First-principles data

r2SCAN, from the optical spectrum gives Nb2MoSn in P42/mmc a plasma energy of the free electrons of 2.49 eV. r2SCAN, from the optical spectrum predicts that SrTl4 in I4/m has a plasma energy of the free electrons of 5.22 eV. PBEsol, from the optical spectrum gives Sr2CdZn3 in #187 (wavelength: 555, thickness: 10) a plasma energy of the free electrons of 5.56 eV. PBEsol, from the optical spectrum predicts that HgNb3S6 in P-6m2 (wavelength: 555, thickness: 200) has a plasma energy of the free electrons of 3.27 eV. r2SCAN, from the optical spectrum gives MgPd4Al2Si in #123 a plasma energy of the free electrons of 7.49 eV. PBE, from the optical spectrum predicts that CsCl-type CuBe (wavelength: 800, thickness: 10) has a plasma energy of the free electrons of 9.38 eV. PBEsol, from the optical spectrum gives NbMoSi4 in #22 (wavelength: 1550, thickness: 10) a plasma energy of the free electrons of 2.88 eV. r2SCAN, from the optical spectrum gives LiSiSb in #216 a plasma energy of the free electrons of 4.51 eV. r2SCAN, from the optical spectrum predicts that Li2PdPt in #166 has a plasma energy of the free electrons of 6.46 eV. r2SCAN, from the optical spectrum predicts that Na6HCl3 in P4mm has a plasma energy of the free electrons of 2.10 eV. r2SCAN, from the optical spectrum predicts that YNiAl2 in #63 has a plasma energy of the free electrons of 3.93 eV. r2SCAN+rVV10, from the optical spectrum predicts that InTa2S4 in #166 (wavelength: 633, thickness: 10) has a plasma energy of the free electrons of 3.42 eV.